Simulation summary

formula & symmetry & method & result \\
\hline
CrB-type TaB & - & WC & electronic DOS in a window of about ±0.2 eV centered on the Fermi energy 0.212 states/eV per atom; average band velocity magnitude at E$_F$ 6.551 10⁵ m/s \\
Ti2TaAl3 & Cmmm & HSE & electronic DOS in a window of about ±0.2 eV centered on the Fermi energy 0.480 states/eV per atom \\